Computed values

crystal & symmetry & functional & result \\
\hline
Na2CuVF7 & Pnma & r2SCAN+U & per-atom electron population of the occupied Cu(3d) states 9.1; centroid of the occupied Cu 3d PDOS (E$_{VBM}$ = 0) -2.50 eV; per-atom electron population of the occupied V(3d) states 2.9; centroid of the occupied V 3d PDOS (E$_{VBM}$ = 0) -2.58 eV; per-atom electron population of the occupied F(2p) states 5.7; centroid of the occupied F 2p PDOS (E$_{VBM}$ = 0) -4.94 eV \\
LaFe$_{12}$O$_{19}$ (lanthanum hexaferrite) & P6$_{3}$/mmc, No. 194 & r2SCAN+U & per-atom electron population of the occupied O(2p) states 5.2; centroid of the occupied O 2p PDOS (E$_{VBM}$ = 0) -4.41 eV \\
YRh4CuGa2 & P4/mmm & r²SCAN & per-atom electron population of the occupied Y(4d) states 2.2; mean energy of the filled yttrium 4d states measured from the Fermi level -3.06 eV; per-atom electron population of the occupied Rh(4d) states 8.4; mean energy of the filled rhodium 4d states measured from the Fermi level -2.32 eV; per-atom electron population of the occupied Cu(3d) states 9.7; mean energy of the filled copper 3d states measured from the Fermi level -2.42 eV \\
IrPd3Pt4 & I4/mmm & r²SCAN & per-atom electron population of the occupied Ir(5d) states 7.9; mean energy of the filled iridium 5d states measured from the Fermi level -3.16 eV; per-atom electron population of the occupied Pd(4d) states 9.2; mean energy of the filled palladium 4d states measured from the Fermi level -2.86 eV; per-atom electron population of the occupied Pt(5d) states 8.9; mean energy of the filled platinum 5d states measured from the Fermi level -3.40 eV \\
cubic cobalt monogermanide & - & r²SCAN & per-atom electron population of the occupied Co(3d) states 8.0; mean energy of the filled cobalt 3d states measured from the Fermi level -2.05 eV; per-atom electron population of the occupied Ge(4s) states 1.4; mean energy of the filled germanium 4s states measured from the Fermi level -9.71 eV; per-atom electron population of the occupied Ge(4p) states 2.8; mean energy of the filled germanium 4p states measured from the Fermi level -5.05 eV \\
KNOF2 & Pnma & r²SCAN & per-atom electron population of the occupied F(2p) states 5.6; centroid of the occupied F 2p PDOS (E$_{VBM}$ = 0) -0.69 eV \\
Sc$_{6}$SnSe$_{3}$ & P2$_{1}$/m, No. 11 & r²SCAN & per-atom electron population of the occupied Se(4p) states 4.7; mean energy of the filled selenium 4p states measured from the Fermi level -5.02 eV \\
double perovskite Sr$_{2}$CaMoO$_{6}$ & - & r²SCAN & per-atom electron population of the occupied Mo(4d) states 3.3; centroid of the occupied Mo 4d PDOS (E$_{VBM}$ = 0) -3.80 eV; per-atom electron population of the occupied O(2p) states 5.1; centroid of the occupied O 2p PDOS (E$_{VBM}$ = 0) -1.61 eV \\
Pd$_{5}$Pt$_{4}$Zn & Pmmm, No. 47 & r²SCAN & per-atom electron population of the occupied Pd(4d) states 9.3; mean energy of the filled palladium 4d states measured from the Fermi level -2.78 eV; per-atom electron population of the occupied Pt(5d) states 9.0; mean energy of the filled platinum 5d states measured from the Fermi level -3.08 eV; per-atom electron population of the occupied Zn(3d) states 10; mean energy of the filled zinc 3d states measured from the Fermi level -7.14 eV \\
La$_{2}$Pt$_{2}$Si & Immm, No. 71 & r²SCAN & per-atom electron population of the occupied Si(3p) states 3.0; mean energy of the filled silicon 3p states measured from the Fermi level -2.91 eV \\
ulexite (NaCaB$_{5}$O$_{6}$(OH)$_{6}$·5H$_{2}$O) & - & r2SCAN+rVV10 & per-atom electron population of the occupied H(1s) states 0.4; centroid of the occupied H 1s PDOS (E$_{VBM}$ = 0) -6.41 eV; per-atom electron population of the occupied B(2p) states 1.1; centroid of the occupied B 2p PDOS (E$_{VBM}$ = 0) -5.04 eV; per-atom electron population of the occupied O(2p) states 5.0; centroid of the occupied O 2p PDOS (E$_{VBM}$ = 0) -3.11 eV \\
Rh$_{2}$CuZn & C2/m, No. 12 & r²SCAN & per-atom electron population of the occupied Rh(4d) states 8.4; mean energy of the filled rhodium 4d states measured from the Fermi level -2.43 eV; per-atom electron population of the occupied Cu(3d) states 9.7; mean energy of the filled copper 3d states measured from the Fermi level -2.71 eV; per-atom electron population of the occupied Zn(3d) states 10; mean energy of the filled zinc 3d states measured from the Fermi level -7.18 eV \\
Pb$_{2}$In(PO$_{4}$)(P$_{2}$O$_{7}$) & P2$_{1}$/c, No. 14 & r²SCAN & per-atom electron population of the occupied In(5p) states 0.8; centroid of the occupied In 5p PDOS (E$_{VBM}$ = 0) -4.99 eV; per-atom electron population of the occupied P(3p) states 1.1; centroid of the occupied P 3p PDOS (E$_{VBM}$ = 0) -5.10 eV; per-atom electron population of the occupied O(2p) states 5.0; centroid of the occupied O 2p PDOS (E$_{VBM}$ = 0) -2.83 eV \\
Y3WB7 & Cmcm & r²SCAN & per-atom electron population of the occupied Y(4d) states 2.0; mean energy of the filled yttrium 4d states measured from the Fermi level -3.03 eV; per-atom electron population of the occupied W(5d) states 4.7; mean energy of the filled tungsten 5d states measured from the Fermi level -3.50 eV; per-atom electron population of the occupied B(2p) states 2.5; mean energy of the filled boron 2p states measured from the Fermi level -3.78 eV \\
Ca2CrNb2O8 & P-1 & r2SCAN+U & per-atom electron population of the occupied Cr(3d) states 4.3; centroid of the occupied Cr 3d PDOS (E$_{VBM}$ = 0) -1.39 eV; per-atom electron population of the occupied Nb(4d) states 2.6; centroid of the occupied Nb 4d PDOS (E$_{VBM}$ = 0) -5.48 eV; per-atom electron population of the occupied O(2p) states 5.0; centroid of the occupied O 2p PDOS (E$_{VBM}$ = 0) -4.11 eV \\
La2Rh4CuGa3 & P-4m2 & r²SCAN & per-atom electron population of the occupied La(5d) states 1.9; mean energy of the filled lanthanum 5d states measured from the Fermi level -2.66 eV; per-atom electron population of the occupied La(4f) states 0.2; mean energy of the filled lanthanum 4f states measured from the Fermi level -1.78 eV; per-atom electron population of the occupied Rh(4d) states 8.4; mean energy of the filled rhodium 4d states measured from the Fermi level -2.32 eV \\
AgRuH$_{2}$Cl$_{8}$ & P$\bar{1}$, No. 2 & r2SCAN+rVV10 & per-atom electron population of the occupied Cl(3p) states 5.3; centroid of the occupied Cl 3p PDOS (E$_{VBM}$ = 0) -2.73 eV \\
Cu$_{7}$AgAu$_{4}$ & C2/m, No. 12 & r²SCAN & per-atom electron population of the occupied Cu(3d) states 9.8; mean energy of the filled copper 3d states measured from the Fermi level -2.66 eV; per-atom electron population of the occupied Ag(4d) states 9.9; mean energy of the filled silver 4d states measured from the Fermi level -4.89 eV; per-atom electron population of the occupied Au(5d) states 9.8; mean energy of the filled gold 5d states measured from the Fermi level -4.76 eV \\
KLu(C2O4)2·4H2O & I41/a & r2SCAN+rVV10 & per-atom electron population of the occupied K(3p) states 6.0; centroid of the occupied K 3p PDOS (E$_{VBM}$ = 0) -10.14 eV; per-atom electron population of the occupied Lu(5d) states 1.2; centroid of the occupied Lu 5d PDOS (E$_{VBM}$ = 0) -4.04 eV; per-atom electron population of the occupied Lu(4f) states 14; centroid of the occupied Lu 4f PDOS (E$_{VBM}$ = 0) -1.63 eV \\
RbTl2AlF6 & R-3m & r²SCAN & per-atom electron population of the occupied Rb(4p) states 6.0; centroid of the occupied Rb 4p PDOS (E$_{VBM}$ = 0) -7.99 eV; per-atom electron population of the occupied Tl(6s) states 1.8; centroid of the occupied Tl 6s PDOS (E$_{VBM}$ = 0) -1.78 eV; per-atom electron population of the occupied Tl(6p) states 0.4; centroid of the occupied Tl 6p PDOS (E$_{VBM}$ = 0) -2.51 eV \\
MgCu$_{2}$Al$_{5}$ & Immm, No. 71 & r²SCAN & per-atom electron population of the occupied Cu(3d) states 9.7; mean energy of the filled copper 3d states measured from the Fermi level -4.06 eV; per-atom electron population of the occupied Al(3p) states 2.4; mean energy of the filled aluminum 3p states measured from the Fermi level -4.29 eV \\
NaGdPd$_{2}$F$_{8}$ & I422, No. 97 & r²SCAN & per-atom electron population of the occupied Gd(5d) states 0.9; centroid of the occupied Gd 5d PDOS (E$_{VBM}$ = 0) -5.26 eV; per-atom electron population of the occupied Gd(4f) states 7.0; centroid of the occupied Gd 4f PDOS (E$_{VBM}$ = 0) -3.53 eV; per-atom electron population of the occupied Pd(4d) states 8.4; centroid of the occupied Pd 4d PDOS (E$_{VBM}$ = 0) -1.34 eV \\
TaRuSb & F$\bar{4}$3m, No. 216 & r²SCAN & per-atom electron population of the occupied Ta(5d) states 3.8; centroid of the occupied Ta 5d PDOS (E$_{VBM}$ = 0) -2.11 eV; per-atom electron population of the occupied Ru(4d) states 7.5; centroid of the occupied Ru 4d PDOS (E$_{VBM}$ = 0) -2.45 eV; per-atom electron population of the occupied Sb(5s) states 1.5; centroid of the occupied Sb 5s PDOS (E$_{VBM}$ = 0) -10.15 eV \\
Sr3Ga4Ge4 & C2/m & r²SCAN & per-atom electron population of the occupied Ge(4p) states 3.1; mean energy of the filled germanium 4p states measured from the Fermi level -3.24 eV \\
CaSn$_{2}$GeTe$_{4}$ & P2/m, No. 10 & r2SCAN+rVV10 & per-atom electron population of the occupied Sn(5s) states 1.9; centroid of the occupied Sn 5s PDOS (E$_{VBM}$ = 0) -6.29 eV; per-atom electron population of the occupied Sn(5p) states 1.9; per-atom electron population of the occupied Ge(4s) states 1.9; centroid of the occupied Ge 4s PDOS (E$_{VBM}$ = 0) -7.73 eV; per-atom electron population of the occupied Ge(4p) states 2.1 \\
Y2Zr3Zn2 & R3m & r²SCAN & per-atom electron population of the occupied Y(4d) states 2.4; mean energy of the filled yttrium 4d states measured from the Fermi level -1.63 eV; per-atom electron population of the occupied Zr(4d) states 3.2; mean energy of the filled zirconium 4d states measured from the Fermi level -1.45 eV; per-atom electron population of the occupied Zn(3d) states 9.9; mean energy of the filled zinc 3d states measured from the Fermi level -7.23 eV \\
Ca2Au3InAl4 & P-4m2 & r²SCAN & per-atom electron population of the occupied Au(5d) states 9.6; mean energy of the filled gold 5d states measured from the Fermi level -5.50 eV; per-atom electron population of the occupied In(5s) states 1.1; mean energy of the filled indium 5s states measured from the Fermi level -6.38 eV; per-atom electron population of the occupied In(5p) states 2.5; mean energy of the filled indium 5p states measured from the Fermi level -3.46 eV \\
Tl2WOCl5 & I4mm & r2SCAN+U+rVV10 & per-atom electron population of the occupied O(2p) states 4.5; centroid of the occupied O 2p PDOS (E$_{VBM}$ = 0) -3.74 eV; per-atom electron population of the occupied Cl(3p) states 5.4; centroid of the occupied Cl 3p PDOS (E$_{VBM}$ = 0) -2.48 eV \\
SrPt$_{2}$In$_{2}$ & C2/m, No. 12 & r²SCAN & per-atom electron population of the occupied Pt(5d) states 9.2; mean energy of the filled platinum 5d states measured from the Fermi level -3.11 eV; per-atom electron population of the occupied In(5s) states 1.3; mean energy of the filled indium 5s states measured from the Fermi level -5.91 eV; per-atom electron population of the occupied In(5p) states 2.2; mean energy of the filled indium 5p states measured from the Fermi level -3.06 eV \\
CaY$_{2}$Pd$_{2}$ & P4/mbm, No. 127 & r²SCAN & per-atom electron population of the occupied Y(4d) states 2.0; mean energy of the filled yttrium 4d states measured from the Fermi level -2.05 eV; per-atom electron population of the occupied Pd(4d) states 9.4; mean energy of the filled palladium 4d states measured from the Fermi level -3.40 eV \\
Sc$_{3}$Mg$_{2}$ & P4/mmm, No. 123 & r²SCAN & per-atom electron population of the occupied Sc(3d) states 2.0; mean energy of the filled scandium 3d states measured from the Fermi level -0.87 eV \\
Mg3AgGa & C2/m & r²SCAN & per-atom electron population of the occupied Ag(4d) states 9.9; mean energy of the filled silver 4d states measured from the Fermi level -5.51 eV; per-atom electron population of the occupied Ga(4s) states 1.6; mean energy of the filled gallium 4s states measured from the Fermi level -6.14 eV; per-atom electron population of the occupied Ga(4p) states 3.2; mean energy of the filled gallium 4p states measured from the Fermi level -2.93 eV \\